| formula | symmetry | system | theory | remark | result |
|---|---|---|---|---|---|
| Zr₃CN₂ | P6₃22 | - | r2SCAN | - | density of electronic states g(E) within roughly 0.4 eV on either side of the Fermi level 0.278 states/eV per atom |
| InPd₂Lu₂ | - | thin (100)-oriented layer, ~8 Å thick, indexed on the ordered crystal's axes, outermost Lu replaced by Sc | r2SCAN | doubtful | density of electronic states g(E) within roughly 0.2 eV on either side of the Fermi level 0.597 states/eV per atom |
| ordered Ge₀.₅Si₀.₅O₂ | P2₁ | - | PBE | - | calculated band gap 4.04 eV |
| GeBiSbTe₄ | R3m | isolated sheet, 2-layer-thick film | rev-vdW-DF2 | doubtful | workfunction 5.37 eV |